DFT results

Q: What does DD-PBE0 on r2SCAN+rVV10 geometries give for rutile TiO2 with 1 Al for Ti and 1 F for O in 8 formula units (lowest arrangement found, (101) film clamped to the lattice of SnO2, space group P1) (remark: not checked against measurements; for one orientation of the dopants)?
A: The calculated band gap E_g is 3.73 eV.

Task: estimate the r²SCAN result for m-ZrO2 (P21/c) with 12.5 cat.% Si clustered on adjacent cation sites (unstrained Zr28Si4O64 supercell) (remark: not checked against measurements; the monoclinic phase is strongly distorted).
Answer: calculated band gap E_g (counting any defect levels) 3.95 eV

Q: What does r2SCAN+rVV10 give for AlN (wurtzite), Be content 4.17% and Si content 4.17% of cation sites (zero stress, one Al44Be2Si2N48 special quasirandom structure (SQS)) (remark: the same calculation in HSE06 missed its lab check)?
A: The calculated band gap E_g (counting any defect levels) is 4.77 eV.

Task: estimate the HSE06 on r2SCAN+rVV10 geometries result for defective TiO2 (structure type α-PbO2) with 1 O missing and 1 Ti substituted by Mg in 8 f.u. (most stable arrangement identified, P1 cell fully relaxed at 0 GPa) (remark: not checked against measurements; the α-PbO2-type cell's phonons weren't tested).
Answer: calculated band gap E_g 4.23 eV